Computed values

aqueous cleavage of the Si-O bond of Si(OH)3-OAl(OH)3⁻ (a cluster model of a silicate of Al) by OH⁻, 3 added explicit waters, c(etchant) = 1 mol/L, along the associative path by r2SCAN-D4/SMD//B3LYP-D4 (remark: this method missed its lab check; continuum solvation is poor at so high a charge; includes the metal's uptake of water; the metal may hold too few waters; forms with a further bridge, which can be much lower, were left out) -> ΔG of the reactant complex vs. separated reactants (25 °C) -6.4 kJ mol⁻¹, Gibbs energy of activation Δ‡G for TS1 measured from the isolated reactants (formation of the Si-O bond, 25 °C) 53.6 kJ mol⁻¹, ΔG of the first intermediate (adduct) vs. separated reactants at 25 °C 41.2 kJ mol⁻¹, G_rel of intermediate 2 (adduct, 25 °C, reference: reactants at infinite separation) 66.9 kJ mol⁻¹, relative Gibbs energy of the post-reaction complex (25 °C, separated reactants as zero) 9.4 kJ mol⁻¹
the aqueous cleavage of the Ge-O bond of Ge(OH)3-OSi(OH)3 (a cluster model of SiGe's oxide) by H2O2 (keeping its O-O bond), 3 further explicit waters, etchant at 1 mol/L, associative path by r2SCAN-D4/SMD//B3LYP-D4 (remark: this method missed its lab check) -> ΔG of the reactant complex vs. separated reactants (25 °C) 1.9 kJ mol⁻¹, Gibbs free energy difference ΔG at 25 °C of transition state 1 (Ge-O formation accompanied by H transfer) with respect to the sum of the isolated reactants 31.7 kJ mol⁻¹, ΔG of the first intermediate (adduct) vs. separated reactants at 25 °C 28.2 kJ mol⁻¹, G_rel of the 2nd TS (H transfer, 25 °C, reference: reactants at infinite separation) 29.4 kJ mol⁻¹, G_rel of intermediate 2 (adduct, 25 °C, reference: reactants at infinite separation) 31.5 kJ mol⁻¹, relative Gibbs energy of TS3 (Ge-O scission, 25 °C, separated reactants = 0) 42.0 kJ mol⁻¹
splitting of SiF3–CH3 (a cluster mimicking low-k organosilica) at the Si–C bond by OH⁻ under aqueous conditions, 3 added explicit waters, c(etchant) = 1 mol/L, along the associative path by PBE0-D3(BJ)/SMD//B3LYP-D4 (remark: this method missed its lab check) -> ΔG of the reactant complex vs. separated reactants (25 °C) 32.9 kJ mol⁻¹, Gibbs free energy difference ΔG at 25 °C of transition state 1 (Si-O formation accompanied by H transfer) with respect to the sum of the isolated reactants 40.7 kJ mol⁻¹, relative Gibbs energy of the intermediate adduct (25 °C, separated reactants taken as zero) -36.7 kJ mol⁻¹, Gibbs energy of the second transition state relative to the separated reactants (Si-O forms, Si-C breaks and H transfer, 25 °C) 98.5 kJ/mol, relative Gibbs energy of the post-reaction complex (25 °C, separated reactants as zero) -133.4 kJ mol⁻¹
the aqueous cleavage of the In-O bond of In(OH)F(H2O)-OIn(OH)2(H2O) (a cluster model of In2O3) by HF2⁻, 3 further explicit waters, etchant at 1 mol/L, a path on which the metal first binds the new group by ωB97M-V/SMD//B3LYP-D4 (remark: this method missed its lab check; includes the metal's uptake of water; the metal may hold too few waters; forms with a further bridge, which can be much lower, were left out) -> ΔG of the reactant complex vs. separated reactants (25 °C) -71.6 kJ mol⁻¹, free energy of TS1 (forming In-F, breaking In-O) relative to isolated reactants at 25 °C -36.0 kJ mol⁻¹, ΔG(separated reactants → intermediate) at 25 °C, with the bond still intact and a new ligand other than water on the metal -88.8 kJ mol⁻¹, relative Gibbs energy of the post-reaction complex (25 °C, separated reactants as zero) -45.1 kJ mol⁻¹
aqueous cleavage of the Si-Si bond of Si(SiH3)(CH3)(OH)-SiH3 (a cluster model of silicon with carbon) by F⁻, 3 added explicit waters, c(etchant) = 1 mol/L, along the associative path by LC-ωPBE-D3(BJ)/SMD//B3LYP-D4 (remark: this method missed its lab check) -> ΔG of the reactant complex vs. separated reactants (25 °C) 25.4 kJ mol⁻¹, Gibbs energy of activation Δ‡G for TS1 measured from the isolated reactants (formation of the Si-F bond, 25 °C) 65.9 kJ mol⁻¹, ΔG of the first intermediate (adduct) vs. separated reactants at 25 °C 58.9 kJ mol⁻¹, ΔG‡ of TS2 (Si–Si scission, 25 °C) measured from the separated reactants 83.8 kJ mol⁻¹, relative free energy of the bond-cleaved second intermediate bearing a new group on its center (25 °C, sum of isolated reactants set to zero) 64.7 kJ mol⁻¹, ΔG‡ for H transfer via TS3 measured from the separated reactants at 25 °C 64.5 kJ mol⁻¹
the aqueous cleavage of the Ga-N bond of Ga(OH)2(H2O)-NHGa(OH)2(H2O) (a cluster model of GaN) by H2PO4⁻, 3 further explicit waters, etchant at 1 mol/L, a path on which the metal first binds the new group by r2SCAN-D4/SMD//B3LYP-D4 (remark: this method missed its lab check; includes the metal's uptake of water; the metal may hold too few waters; forms with a further bridge, which can be much lower, were left out) -> ΔG of the reactant complex vs. separated reactants (25 °C) -26.8 kJ mol⁻¹, Gibbs energy of activation Δ‡G for TS1 measured from the isolated reactants (formation of the Ga-O bond, 25 °C) 0.6 kJ mol⁻¹, ΔG(separated reactants → intermediate) at 25 °C, with the bond still intact and a new ligand other than water on the metal -47.9 kJ mol⁻¹, ΔG‡(TS2) with respect to the separated reactants for Ga–N bond scission at 25 °C 6.9 kJ mol⁻¹, relative Gibbs energy of the post-reaction complex (25 °C, separated reactants as zero) -48.5 kJ mol⁻¹
H3O⁺-assisted hydrolytic B–F bond scission in aqueous [B(OH)3–F]⁻, dissociative route in 1 M etchant with 3 extra explicit solvent waters by PBE0-D3(BJ)/SMD//B3LYP-D4 (remark: this method missed its lab check) -> ΔG of the reactant complex vs. separated reactants (25 °C) -17.6 kJ mol⁻¹, Gibbs energy of the first transition state relative to the separated reactants (B-F breaks and H transfer, 25 °C) 23.5 kJ/mol, G(intermediate) − G(separated reactants) at 25 °C (bond cleaved, no new bond in its place) -19.8 kJ mol⁻¹, Gibbs free energy of TS2 (B–O bond formation with H transfer) relative to the separated reactants at 25 °C 16.5 kJ mol⁻¹, relative Gibbs energy of the post-reaction complex (25 °C, separated reactants as zero) 6.2 kJ mol⁻¹
the aqueous cleavage of the Si-Ge bond of SiH(OH)2-GeH3 (a cluster model of SiGe) by F⁻, 3 further explicit waters, etchant at 1 mol/L, associative path by PBE0-D3(BJ)/SMD//B3LYP-D4 (remark: this method missed its lab check) -> ΔG of the reactant complex vs. separated reactants (25 °C) 8.3 kJ mol⁻¹, Gibbs energy of activation Δ‡G for TS1 measured from the isolated reactants (formation of the Si-F bond, 25 °C) 45.7 kJ mol⁻¹, ΔG of the first intermediate (adduct) vs. separated reactants at 25 °C 32.8 kJ mol⁻¹, relative free energy of the bond-cleaved second intermediate bearing a new group on its center (25 °C, sum of isolated reactants set to zero) 3.5 kJ mol⁻¹, ΔG‡ for H transfer via TS3 measured from the separated reactants at 25 °C 11.0 kJ mol⁻¹, relative Gibbs energy of the post-reaction complex (25 °C, separated reactants as zero) -58.1 kJ mol⁻¹
Ge-O bond breaking by H3PO4(aq) in GeO2 modeled as a Ge(OH)3-OGeH3 cluster, 3 added explicit waters, c(etchant) = 1 mol/L, along the associative path by PBE0-D3(BJ)/SMD//B3LYP-D4 (remark: this method missed its lab check) -> ΔG of the reactant complex vs. separated reactants (25 °C) 9.8 kJ mol⁻¹, Gibbs energy of activation Δ‡G for TS1 measured from the isolated reactants (formation of the Ge-O bond, 25 °C) 27.5 kJ mol⁻¹, ΔG of the first intermediate (adduct) vs. separated reactants at 25 °C 18.5 kJ mol⁻¹, G_rel of the 2nd TS (H transfer, 25 °C, reference: reactants at infinite separation) 20.5 kJ mol⁻¹, G_rel of intermediate 2 (adduct, 25 °C, reference: reactants at infinite separation) 26.2 kJ mol⁻¹, relative Gibbs energy of TS3 (Ge-O scission, 25 °C, separated reactants = 0) 35.4 kJ mol⁻¹
H3O⁺-assisted hydrolysis of Si(CH3)2(OH)–CH3 (a cluster mimicking low-k organosilica) at the Si–C bond in water, dissociative route in 1 M etchant with 3 extra explicit solvent waters by r2SCAN-D4/SMD//B3LYP-D4 (remark: this method missed its lab check; probably too high, as the hydronium must stay beside the bond) -> ΔG of the reactant complex vs. separated reactants (25 °C) 24.5 kJ mol⁻¹, Gibbs energy of the first transition state relative to the separated reactants (Si-C breaks and 2 H transfers, 25 °C) 144.7 kJ/mol, Gibbs energy of the first intermediate relative to the separated reactants (with the bond broken and nothing in its place, 25 °C) 109.5 kJ/mol, Gibbs free energy of the second intermediate (bond cleaved, nothing in its place) relative to the separated reactants at 25 °C 106.2 kJ mol⁻¹, relative Gibbs energy of the post-reaction complex (25 °C, separated reactants as zero) -73.8 kJ mol⁻¹
the aqueous oxidation of the Si-Si bond of SiF3-SiH3 (a cluster model of silicon) by HO2⁻, 3 further explicit waters, etchant at 1 mol/L, multistep oxidation by r2SCAN-D4/SMD//B3LYP-D4 (remark: this method missed its lab check) -> ΔG of the reactant complex vs. separated reactants (25 °C) 16.7 kJ mol⁻¹, ΔG of the first intermediate (adduct) vs. separated reactants at 25 °C 3.3 kJ mol⁻¹, G_rel of intermediate 2 (adduct, 25 °C, reference: reactants at infinite separation) -62.4 kJ mol⁻¹, relative Gibbs energy of transition state 3 (Si-O formation and 3 H transfers, separated reactants = 0, 25 °C) -14.3 kJ mol⁻¹, Gibbs free energy of the third intermediate (adduct) relative to the separated reactants at 25 °C -39.1 kJ mol⁻¹, ΔG_IM4 relative to the sum of the isolated reactants (adduct, T = 25 °C) -59.6 kJ mol⁻¹
W-O bond breaking by NH3(aq) in WO3 modeled as a WO2(OH)-OWO2OH cluster, with 3 extra explicit water molecules and 1 M etchant, route where the new group first attaches to the metal by PBE0-D3(BJ)/SMD//B3LYP-D4 (remark: this method missed its lab check; includes the metal's uptake of water; the metal may hold too few waters; forms with a further bridge, which can be much lower, were left out) -> ΔG of the reactant complex vs. separated reactants (25 °C) -69.8 kJ mol⁻¹, Gibbs free energy difference ΔG at 25 °C of transition state 1 (W-N formation accompanied by H transfer) with respect to the sum of the isolated reactants 7.2 kJ mol⁻¹, ΔG(separated reactants → intermediate) at 25 °C, with the bond still intact and a new ligand other than water on the metal -47.2 kJ mol⁻¹, ΔG‡(TS2) with respect to the separated reactants for W–O bond scission at 25 °C -2.5 kJ mol⁻¹, relative Gibbs energy of the post-reaction complex (25 °C, separated reactants as zero) -28.4 kJ mol⁻¹
aqueous SiF3-OSi(OH)2F + HF + H3O⁺ reaction (Si–O cleavage, SiO2 cluster model), 3 additional explicit water molecules, 1 M preassociated etchant, associative pathway by r2SCAN-D4/SMD//B3LYP-D4 (remark: this method missed its lab check) -> ΔG of the reactant complex vs. separated reactants (25 °C) 20.8 kJ mol⁻¹, Gibbs free energy difference ΔG at 25 °C of transition state 1 (Si-F formation accompanied by H transfer) with respect to the sum of the isolated reactants 38.5 kJ mol⁻¹, ΔG of the first intermediate (adduct) vs. separated reactants at 25 °C 18.4 kJ mol⁻¹, relative free energy of TS2 at 25 °C (Si-O bond formation, separated reactants taken as zero) 42.5 kJ mol⁻¹, G_rel of intermediate 2 (adduct, 25 °C, reference: reactants at infinite separation) 34.8 kJ mol⁻¹, Gibbs free energy of the third intermediate (adduct) relative to the separated reactants at 25 °C 29.2 kJ mol⁻¹
aqueous cleavage of the Sb-O bond of Sb(OH)2-OSb(OH)2 (a cluster model of the native oxide of a III-V compound of Sb) by OH⁻, 3 added explicit waters, c(etchant) = 1 mol/L, along the associative path by r2SCAN-D4/SMD//B3LYP-D4 (remark: this method missed its lab check) -> ΔG of the reactant complex vs. separated reactants (25 °C) -6.6 kJ mol⁻¹, Gibbs free energy difference ΔG at 25 °C of transition state 1 (Sb-O formation accompanied by H transfer) with respect to the sum of the isolated reactants 11.2 kJ mol⁻¹, relative Gibbs energy of the intermediate adduct (25 °C, separated reactants taken as zero) -0.6 kJ mol⁻¹, Gibbs energy of the second transition state relative to the separated reactants (Sb-O forms and Sb-O breaks, 25 °C) 13.6 kJ/mol, relative Gibbs energy of the post-reaction complex (25 °C, separated reactants as zero) 3.5 kJ mol⁻¹
aqueous cleavage of the Si-O bond of Si(CH3)3-OSiH3 (a cluster model of a low-k organosilicate) by water (helped by H2PO4⁻), reactants plus 3 explicit H2O, etchant conc. 1 M, direct non-adduct route by ωB97M-V/C-PCM//B3LYP-D4 (remark: this method missed its lab check) -> ΔG of the reactant complex vs. separated reactants (25 °C) 27.3 kJ mol⁻¹, free-energy barrier from the separated reactants for forming one Si–O bond and cleaving another Si–O bond with 4 hydrogen transfers at 25 °C 151.2 kJ mol⁻¹, relative Gibbs energy of the post-reaction complex (25 °C, separated reactants as zero) 34.6 kJ mol⁻¹
aqueous cleavage of the Si-H bond of Si(OSiH3)3-H (a cluster model of silicon's native oxide) by acid hydrolysis with H3O⁺, 3 added explicit waters, c(etchant) = 1 mol/L, along the associative path by r2SCAN-D4/SMD//B3LYP-D4 (remark: this method missed its lab check; probably too high, as the hydronium must stay beside the bond) -> ΔG of the reactant complex vs. separated reactants (25 °C) 38.4 kJ mol⁻¹, Gibbs energy of activation Δ‡G for TS1 measured from the isolated reactants (formation of the Si-O bond, 25 °C) 97.9 kJ mol⁻¹, relative Gibbs energy of the intermediate adduct (25 °C, separated reactants taken as zero) 93.7 kJ mol⁻¹, free energy of the second transition state (Si–H bond breaking with 2 hydrogen transfers) with respect to the isolated reactants at 25 °C 119.1 kJ mol⁻¹, relative Gibbs energy of the post-reaction complex (25 °C, separated reactants as zero) -43.8 kJ mol⁻¹
Al–O cleavage of [Al(OH)3-OSi(OH)3]⁻(aq) by HF2⁻(aq) (Al silicate cluster model), with 3 extra explicit water molecules and 1 M etchant, route where the new group first attaches to the metal by r2SCAN-D4/SMD//B3LYP-D4 (remark: this method missed its lab check; continuum solvation is poor at so high a charge; includes the metal's uptake of water; the metal may hold too few waters; forms with a further bridge, which can be much lower, were left out) -> ΔG of the reactant complex vs. separated reactants (25 °C) -9.7 kJ mol⁻¹, Gibbs energy of activation Δ‡G for TS1 measured from the isolated reactants (formation of the Al-F bond, 25 °C) 16.9 kJ mol⁻¹, ΔG for forming the first intermediate, with the bond unbroken and a new non-water ligand on the metal, from the separate reactants at 25 °C -38.7 kJ mol⁻¹, relative free energy of TS2 at 25 °C (Al-F bond formation, separated reactants taken as zero) -11.8 kJ mol⁻¹, G(INT2) − G(separated reactants) at 25 °C (bond intact, new non-aqua ligand on the metal) -32.9 kJ mol⁻¹, relative Gibbs energy of TS3 (Al-O scission, 25 °C, separated reactants = 0) 9.6 kJ mol⁻¹
aqueous oxidation of the Ge-Ge bond of GeH(GeH3)(SiH3)-GeH3 (a cluster model of SiGe) by HO2⁻, one-step oxidation pathway at c_etchant = 1 M, model with 3 additional explicit H₂O by LC-ωPBE-D3(BJ)/SMD//B3LYP-D4 (remark: this method missed its lab check) -> ΔG of the reactant complex vs. separated reactants (25 °C) 14.5 kJ mol⁻¹, Gibbs energy of the transition state relative to the separated reactants (2 Ge-O bonds form, Ge-Ge breaks and O-O breaks, 25 °C) 152.1 kJ/mol, relative Gibbs energy of the post-reaction complex (25 °C, separated reactants as zero) -310.2 kJ mol⁻¹
the aqueous cleavage of the Si-N bond of SiCl(OH)2-NHSiH3 (a cluster model of nitride with leftover Cl) by HF, 3 further explicit waters, etchant at 1 mol/L, associative path by DLPNO-CCSD(T)/CBS//B3LYP-D4 plus ωB97M-V/SMD solvation (remark: this method missed its lab check) -> ΔG of the reactant complex vs. separated reactants (25 °C) 22.3 kJ mol⁻¹, G_rel of the 1st TS (Si–F formation with 2-fold H transfer, 25 °C, separated reactants as reference) 53.0 kJ mol⁻¹, ΔG of the first intermediate (adduct) vs. separated reactants at 25 °C 18.6 kJ mol⁻¹, G_rel of intermediate 2 (adduct, 25 °C, reference: reactants at infinite separation) -16.9 kJ mol⁻¹, relative Gibbs energy of TS3 (Si-N scission, 25 °C, separated reactants = 0) -1.3 kJ mol⁻¹, relative Gibbs energy of the post-reaction complex (25 °C, separated reactants as zero) -50.7 kJ mol⁻¹
Sn-O bond breaking by H3PO4(aq) in SnO2 modeled as a Sn(OH)3-OSn(OH)3 cluster, with 3 extra explicit water molecules and 1 M etchant, route where the new group first attaches to the metal by LC-ωPBE-D3(BJ)/SMD//B3LYP-D4 (remark: this method missed its lab check; includes the metal's uptake of water; the metal may hold too few waters; forms with a further bridge, which can be much lower, were left out) -> ΔG of the reactant complex vs. separated reactants (25 °C) -40.7 kJ mol⁻¹, Gibbs free energy difference ΔG at 25 °C of transition state 1 (Sn-O formation accompanied by H transfer) with respect to the sum of the isolated reactants -27.9 kJ mol⁻¹, ΔG for forming the first intermediate, with the bond unbroken and a new non-water ligand on the metal, from the separate reactants at 25 °C -46.2 kJ mol⁻¹, G(INT2) − G(separated reactants) at 25 °C (bond intact, new non-aqua ligand on the metal) -97.9 kJ mol⁻¹, relative Gibbs energy of the post-reaction complex (25 °C, separated reactants as zero) -53.4 kJ mol⁻¹
the aqueous cleavage of the Ti-N bond of Ti(OOH)(OH)2-NHTi(OH)3 (a cluster model of titanium nitride in peroxide) by HCl, 3 further explicit waters, etchant at 1 mol/L, its parts already together, a path on which the metal first binds the new group by PBE0-D3(BJ)/SMD//B3LYP-D4 (remark: this method missed its lab check; includes the metal's uptake of water; the metal may hold too few waters; forms with a further bridge, which can be much lower, were left out) -> ΔG of the reactant complex vs. separated reactants (25 °C) -20.0 kJ mol⁻¹, Gibbs energy of activation Δ‡G for TS1 measured from the isolated reactants (formation of the Ti-Cl bond, 25 °C) 20.8 kJ mol⁻¹, ΔG(separated reactants → intermediate) at 25 °C, with the bond still intact and a new ligand other than water on the metal -15.6 kJ mol⁻¹, ΔG‡(TS2) with respect to the separated reactants for Ti–N bond scission at 25 °C 9.5 kJ mol⁻¹, relative Gibbs energy of the post-reaction complex (25 °C, separated reactants as zero) -64.1 kJ mol⁻¹
the aqueous cleavage of the W-O bond of WO2(OH)-OWO2OH (a cluster model of WO3) by acetic acid, 3 further explicit waters, etchant at 1 mol/L, a path on which the metal first binds the new group by PBE0-D3(BJ)/SMD//B3LYP-D4 (remark: this method missed its lab check; includes the metal's uptake of water; the metal may hold too few waters; forms with a further bridge, which can be much lower, were left out) -> ΔG of the reactant complex vs. separated reactants (25 °C) -27.1 kJ mol⁻¹, Gibbs energy of activation Δ‡G for TS1 measured from the isolated reactants (formation of the W-O bond, 25 °C) 4.0 kJ mol⁻¹, ΔG for forming the first intermediate, with the bond unbroken and a new non-water ligand on the metal, from the separate reactants at 25 °C -24.7 kJ mol⁻¹, G_rel of the 2nd TS (H transfer, 25 °C, reference: reactants at infinite separation) 5.1 kJ mol⁻¹, G(INT2) − G(separated reactants) at 25 °C (bond intact, new non-aqua ligand on the metal) 5.0 kJ mol⁻¹, relative Gibbs energy of the post-reaction complex (25 °C, separated reactants as zero) 7.9 kJ mol⁻¹
aqueous Ge(OH)3-OGe(OH)3 + HF + H3O⁺ reaction (Ge–O cleavage, GeO2 cluster model), 3 additional explicit water molecules, 1 M preassociated etchant, associative pathway by LC-ωPBE-D3(BJ)/SMD//B3LYP-D4 (remark: this method missed its lab check) -> ΔG of the reactant complex vs. separated reactants (25 °C) 23.6 kJ mol⁻¹, Gibbs energy of activation Δ‡G for TS1 measured from the isolated reactants (formation of the Ge-F bond, 25 °C) 39.8 kJ mol⁻¹, ΔG of the first intermediate (adduct) vs. separated reactants at 25 °C 25.4 kJ mol⁻¹, G_rel of intermediate 2 (adduct, 25 °C, reference: reactants at infinite separation) 15.2 kJ mol⁻¹, relative Gibbs energy of TS3 (Ge-O scission, 25 °C, separated reactants = 0) 32.0 kJ mol⁻¹, relative Gibbs energy of the post-reaction complex (25 °C, separated reactants as zero) 26.6 kJ mol⁻¹
aqueous SiH(SiH3)2-H + HF2⁻ reaction (Si-H cleavage, Si cluster model), 4 added explicit waters, c(etchant) = 1 mol/L, along the associative path by ωB97M-V/SMD//B3LYP-D4 (remark: this method missed its lab check) -> ΔG of the reactant complex vs. separated reactants (25 °C) 29.4 kJ mol⁻¹, Gibbs energy of activation Δ‡G for TS1 measured from the isolated reactants (formation of the Si-F bond, 25 °C) 73.3 kJ mol⁻¹, relative Gibbs energy of the intermediate adduct (25 °C, separated reactants taken as zero) 65.1 kJ mol⁻¹, free energy of the second transition state (Si–H bond breaking and hydrogen transfer) with respect to the isolated reactants at 25 °C 79.1 kJ mol⁻¹, relative Gibbs energy of the post-reaction complex (25 °C, separated reactants as zero) -39.6 kJ mol⁻¹